First-principles data

Si2GeO6 [C222] by r²SCAN (remark: doubtful: the cell and its end members may not have kept one structure) -> energy relative to the composition-weighted average of SiO2 and GeO2 in their P6422 forms 3.121 meV per atom